formula & space group & method & remark & result \\
\hline
Pm-3m YAg(110) on Fm-3m TiN(100) & - & r²SCAN+rVV10 & - & interfacial work of separation 1.85 J m-2; closest atomic contact across the interface 2.38 Å; work function of YAg minus that of TiN 0.630 eV \\
Pt(111) on top of YF$_3$(111) & - & r²SCAN+rVV10 with HSE06 band edges & - & electron Schottky barrier 5.26 eV \\
F-43m AlSb(100) on P63mc CdS(10-10) & - & r²SCAN+rVV10 & - & interfacial work of separation 0.740 J m-2; closest atomic contact across the interface 2.26 Å; interface dipole Δ 0.0914 eV \\
film of KH(100) on rhombohedral MoS$_2$(0001) & - & r²SCAN+rVV10 with HSE06 band edges & - & valence band discontinuity ΔE$_v$ (positive if higher in KH) 0.341 eV; conduction band discontinuity ΔE$_c$ (positive if higher in KH) 3.44 eV \\
Nd(0001) grown on Bi$_2$GeTe$_4$(0001) & - & r²SCAN+rVV10 & - & closest atomic contact across the interface 2.95 Å; interface dipole Δ -1.32 eV \\
PbBr$_2$(100) grown on KCl(100) & - & r²SCAN+rVV10 & - & interfacial work of separation 0.129 J m-2; closest atomic contact across the interface 3.18 Å; interface dipole Δ 0.780 eV \\
In$_{0.3125}$Ga$_{0.6875}$As$_{0.9375}$P$_{0.0625}$/GaAs interface (substrate: In$_{0.125}$Al$_{0.875}$As(001)) & - & HSE06+SOC & - & conduction band discontinuity ΔE$_c$ (positive if higher in GaAs) 0.226 eV; valence band discontinuity ΔE$_v$ (positive if higher in In$_{0.3125}$Ga$_{0.6875}$As$_{0.9375}$P$_{0.0625}$) 0.00676 eV; theoretical band gap E$_g$ of In$_{0.3125}$Ga$_{0.6875}$As$_{0.9375}$P$_{0.0625}$ 0.905 eV; theoretical band gap E$_g$ of GaAs 1.14 eV \\
SrSn0.25Ti0.75O3/YScO3 on SrTiO3(001) & - & a dielectric-dependent hybrid+SOC & - & valence band discontinuity ΔE$_v$ (positive if higher in SrSn$_{0.25}$Ti$_{0.75}$O$_3$) 0.0215 eV; theoretical band gap E$_g$ of SrSn$_{0.25}$Ti$_{0.75}$O$_3$ 3.81 eV; theoretical band gap E$_g$ of YScO$_3$ 6.84 eV \\
film of Pt(111) on Na$_3$As(0001) & - & r²SCAN+rVV10 with HSE06 band edges & this method failed a lab check: a barrier's change between two metals on one substrate & electron Schottky barrier -0.231 eV; hole Schottky barrier 0.948 eV \\
Ni(110) grown on HfS$_3$(001) & - & r²SCAN+rVV10 & this method failed a lab check: work of separation & interfacial work of separation 2.24 J m-2 \\
Sc$_2$Hf$_3$N$_4$ & P$\bar{3}$m1 & r²SCAN & - & total magnetic moment per atom 0.0 Bohr magnetons per atom \\
F-43m GaSb(110) on Fdd2 Ag2O3(010) & - & r²SCAN+rVV10 with HSE06 band edges & - & valence band discontinuity ΔE$_v$ (positive if higher in GaSb) 1.71 eV; conduction band discontinuity ΔE$_c$ (positive if higher in GaSb) 0.622 eV \\
Pt(110) grown on ThCu$_2$P$_2$(0001) & - & r²SCAN+rVV10 & - & closest atomic contact across the interface 2.32 Å; interface dipole Δ 0.942 eV \\
Fm-3m ScAs(100) on Fm-3m MgO(100) & - & r²SCAN+rVV10 with HSE06 band edges & this method failed a lab check: a barrier's change between two metals on one substrate & electron Schottky barrier 3.68 eV; hole Schottky barrier 3.01 eV \\
P-4m2 AlInAs2(100) [zincblende (110)] on Pmc21 ScAlN2(010) [wurtzite (10-10)] & - & r²SCAN+rVV10 with HSE06 band edges & - & valence band discontinuity ΔE$_v$ (positive if higher in AlInAs$_2$) 1.93 eV; conduction band discontinuity ΔE$_c$ (positive if higher in AlInAs$_2$) -0.886 eV \\
P-3m1 HfS2(0001) on Fm-3m Mg2Ge(110) & - & r²SCAN+rVV10 with HSE06 band edges & - & valence band discontinuity ΔE$_v$ (positive if higher in HfS$_2$) -1.60 eV; conduction band discontinuity ΔE$_c$ (positive if higher in HfS$_2$) -0.172 eV \\